Calculated properties

At the DD-PBE0 on HSE06 geometries level, a calcium–carbon defect pair (Ca_Al–C_N) in w-AlN (charge +1, spin 1/2, about Cs symmetry, nucleus: Ca with 3 N at 2.17 to 2.23 Å and 1 C at 2.31 Å, part of the defect, 2.23 Å from the atom with the most spin) (remark: this charge is never the stable one; the sign means little, as η is near 1) shows a ⁴³Ca quadrupolar coupling constant C_Q of 5.44 MHz.

At the r²SCAN level, Os on N's site in WN in Pm-3m (remark: not checked against measurements) shows a solution energy of Os relative to bulk Os and N₂ of 3.38 eV.